Computed values

## underdense amorphous InGaZnO₄ of density 5.53 g/cm³, O atom (bonded to 4 In; 3.77 Å from the defect) at an O vacancy (charge +2; the missing O was bonded to 1 In, 2 Ga and 1 Zn; nearest metals Ga at 2.1 Å, Ga at 2.2 Å, In at 2.5 Å, Zn at 2.8 Å and Ga at 3.7 Å)
HSE06 on r2SCAN geometries results
remark: such values missed their lab check; a learned potential made the glass
C_Q (e²qQ/h) of ¹⁷O: -1.13 MHz